Compound  Space group  Theory  Remark  Result
As2CGeTe5  P3m1, trigonal  LDA  doubtful: it includes the strain energy of another functional's geometry  formation energy 0.48 eV per atom
Mg3ZnS4  Pm-3m  SevenNet-0 (machine-learned potential)  -  bulk modulus 72 GPa